DFT results

Compound; Symmetry; Case; Method; Result
Pt3CaSi; I4mm, No. 107; neutral silicon monovacancy (V_Si), supercell size: 25 atoms, reference: pure elements; r2SCAN; ΔE_f 3.69 eV
PdPt3S8; R-3m, No. 166; ultrathin sheet, 2-layer-thick film; r2SCAN+D3(BJ); ionization energy 6.19 eV